Computed values

According to MACE-MPA-0 (machine-learned potential), NiPtGeSi (Pmc21, orthorhombic) has a cell volume per atom of 14.5 Å3/atom.